pristine Ru(0001) compared to a-HfO$_{2}$ with a surface OH density of 6.7 per nm², initial uptake of tetrakis(tert-butoxo)hafnium after the inhibitor 3-hexyne (100 Pa; a full layer wherever it stays), precursor partial pressure 10 Pa by transition-state theory on rev-vdW-DF2//r²SCAN+rVV10 (no better than guessing on published processes) (remark: this method missed its lab check on sticking probabilities; first steps on ideal surfaces, not a film's selectivity; one patch of a glass that a learned potential made; this approach missed its lab check on selectivity; uptake on Ru(0001) is rough) => log10 of the uptake rate on Ru(0001) over that on HfO2 (150 °C) -27.9, log10 of the uptake rate on Ru(0001) over that on HfO2 (250 °C) -24.4, log10 of the uptake rate on Ru(0001) over that on HfO2 (350 °C) -21.7